Calculated properties

Compound & Space group & Case & Functional & Remark & Result & measured \\
\hline
Zr$_{2}$Ti$_{4}$CrN$_{7}$ (zirconium titanium chromium nitride) & I4/mmm, #139 & vanadium-on-titanium substitution (site 2 of 2), V doping level: 12.5% & GGA-PBEsol & not the ground state & density of states within about 0.4 eV of the Fermi level 0.443 states/eV per atom; spin polarisation near the Fermi level 3.53 %; net spin moment of the cell 4.97 μB; largest spin moment on one atom 2.070 μB & - \\
cubic perovskite BaNbO$_{3}$ & - & Zr$_{Nb}$ defect, Zr doping level: 25% & HSE & - & density of states within about 0.4 eV of the Fermi level 0.224 states/eV per atom & - \\
CoPdNi$_{6}$ intermetallic & Cmmm, #65 & Cu$_{Ni}$ defect (site 3 of 3), 1-in-24 replacement & r2SCAN+rVV10 & - & density of states within about 0.4 eV of the Fermi level 1.029 states/eV per atom; spin polarisation near the Fermi level -72.46 %; net spin moment of the cell 25.95 μB; largest spin moment on one atom 2.014 μB & - \\
In$_{4}$Bi$_{3}$Sb (indium bismuth antimonide) & I4mm, #107 & - & DFT-LDA & - & density of states within about 0.4 eV of the Fermi level 0.341 states/eV per atom & - \\
YRhPt intermetallic & Imma, #74 & neutral Y$_{Pt}$ defect, supercell of 36 atoms & MS-B86bl & - & density of states within about 0.4 eV of the Fermi level 0.715 states/eV per atom & - \\
Mn4Co3Ni & Fmm2 & - & BLYP & - & density of states within about 0.4 eV of the Fermi level 1.285 states/eV per atom & - \\
NaCl-type manganese mononitride & - & - & HISS & not the ground state & density of states within about 0.4 eV of the Fermi level 0.213 states/eV per atom; spin polarisation near the Fermi level 99.45 %; largest spin moment on one atom 3.966 μB & MnN (θ, tetragonally distorted rocksalt, I4/mmm): ordered moment 3.3 μB (for Mn, 298 K, neutron powder diffraction) \\
La$_{3}$Ga$_{4}$Cl (lanthanum gallium chloride) & I4/mcm, #140 & - & r2SCAN+rVV10 & - & density of states within about 0.4 eV of the Fermi level 0.346 states/eV per atom & - \\
Cd6S5Se & P2/m & - & GGA-PBEsol & - & density of states within about 0.4 eV of the Fermi level 0.208 states/eV per atom & - \\
MgScIrNi intermetallic & F$\bar{4}$3m, #216 & - & HSE & - & density of states within about 0.4 eV of the Fermi level 0.327 states/eV per atom & - \\
Cu$_{2}$GeS$_{3}$ (copper germanium sulfide) & Imm2, #44 & Pt$_{Ge}$ defect, 1-in-5 replacement & optB88-vdW & - & density of states within about 0.4 eV of the Fermi level 0.272 states/eV per atom & - \\
Ba2Mg6Ga3 & P31m & - & SCAN & - & density of states within about 0.4 eV of the Fermi level 0.643 states/eV per atom & - \\
TaFePt$_{14}$ intermetallic & P4/mmm, #123 & neutral C$_{i}$ defect, supercell of 32 atoms & vdW-DF2 & - & density of states within about 0.4 eV of the Fermi level 0.915 states/eV per atom; spin polarisation near the Fermi level -7.58 %; net spin moment of the cell 8.306 μB; largest spin moment on one atom 3.040 μB & - \\
Ta$_{6}$Ru$_{7}$ intermetallic & R$\bar{3}$m, #166 & - & BEEF-vdW & - & density of states within about 0.4 eV of the Fermi level 1.156 states/eV per atom & - \\
Sr3RuFe2O9 & P-3m1 & Co substituting for Fe, 1 in 6 & r²SCAN & - & density of states within about 0.4 eV of the Fermi level 0.166 states/eV per atom; spin polarisation near the Fermi level 8.62 %; net spin moment of the cell 30.97 μB; largest spin moment on one atom 3.548 μB & - \\
GeN$_{2}$SiV$_{4}$ & P$\bar{6}$m2, #187 & Ga$_{Ge}$ defect, 1-in-4 replacement & r²SCAN & - & density of states within about 0.4 eV of the Fermi level 0.733 states/eV per atom & - \\
YPdAl intermetallic & Pnma, #62 & neutral N$_{i}$ defect, supercell of 24 atoms & optB88-vdW & - & density of states within about 0.4 eV of the Fermi level 0.490 states/eV per atom & - \\
CoPt2Ni2 & I4mm & - & r²SCAN & - & density of states within about 0.4 eV of the Fermi level 1.029 states/eV per atom; spin polarisation near the Fermi level -65.72 %; largest spin moment on one atom 2.148 μB & - \\
D024 ZrPt3 & P63/mmc & - & r2SCAN+D3(BJ)-ATM & - & density of states within about 0.4 eV of the Fermi level 0.188 states/eV per atom & - \\
hexagonal vanadium diboride & - & S$_{B}$ defect, 1-in-16 replacement & GAM & - & density of states within about 0.4 eV of the Fermi level 0.423 states/eV per atom & - \\
Pd$_{2}$InO$_{4}$ (palladium indium oxide) & C2/c, #15 & Zn$_{In}$ defect, 1-in-4 replacement & HSEsol & - & density of states within about 0.4 eV of the Fermi level 0.209 states/eV per atom & - \\
Co$_{2}$Al$_{3}$Si (cobalt aluminum silicide) & Fd$\bar{3}$m, #227 & Fe$_{Co}$ defect, 1-in-8 replacement & GGA-PBEsol & - & density of states within about 0.4 eV of the Fermi level 0.331 states/eV per atom & - \\
AgCu3Al3 & R3m & - & DFT-LDA & - & density of states within about 0.4 eV of the Fermi level 0.288 states/eV per atom & - \\
AlB$_{6}$Cr$_{4}$ MAB phase & - & - & GGA-PBEsol & - & density of states within about 0.4 eV of the Fermi level 0.527 states/eV per atom & - \\
Y6Pt13Ga4 & Im-3m & Ni substituting for Pt (next to 6 Y), 1 in 26 & r²SCAN & - & density of states within about 0.4 eV of the Fermi level 0.363 states/eV per atom & - \\
Cu$_{7}$P (copper phosphide) & Fm$\bar{3}$m, #225 & neutral H$_{i}$ defect, supercell of 32 atoms & PBEsol+D3(BJ) & - & density of states within about 0.4 eV of the Fermi level 0.287 states/eV per atom & - \\
La2Pt3AgGe4 & C222 & Zn substituting for Ge (site 3 of 3), 1 in 12 & GGA-PBEsol & - & density of states within about 0.4 eV of the Fermi level 0.482 states/eV per atom & - \\
Sr$_{3}$Ag$_{2}$Ga$_{7}$ intermetallic & C2/m, #12 & neutral Vac$_{Ag}$ defect, supercell of 36 atoms & GGA-PBEsol & - & density of states within about 0.4 eV of the Fermi level 0.400 states/eV per atom & - \\
Ba$_{4}$Ge$_{4}$SiSn$_{3}$ & P1, #1 & - & r²SCAN & - & density of states within about 0.4 eV of the Fermi level 0.143 states/eV per atom; energy of mixing from BaSiGe and BaSnGe in the P2/c structure 9.783 meV/atom & - \\
K2AuBr4 & P4/mmm & - & r²SCAN & - & density of states within about 0.4 eV of the Fermi level 0.306 states/eV per atom; shear modulus (Hill average) 7.12 GPa; Young's modulus (Hill average) 18.12 GPa; elastic constant C11 27.59 GPa; elastic constant C12 9.15 GPa; elastic constant C13 6.28 GPa & - \\
MgScCu$_{2}$Ga$_{2}$ intermetallic & P$\bar{3}$m1, #164 & Ag$_{Cu}$ defect, 1-in-12 replacement & HSE & - & density of states within about 0.4 eV of the Fermi level 0.340 states/eV per atom & - \\
Sr$_{4}$CaAl$_{9}$ intermetallic & R$\bar{3}$m, #166 & - & GGA-PBEsol & - & density of states within about 0.4 eV of the Fermi level 0.460 states/eV per atom & - \\